At the PBEsol+D3 level, Cd2Hg3S2Te6Zn3 (No. 5) (remark: doubtful: it includes the strain energy of another functional's geometry) shows an excess enthalpy over a mechanical mixture of Pmm2 CdHg3STe3 and Pmm2 CdZn3STe3 of -1.824 meV atom⁻¹.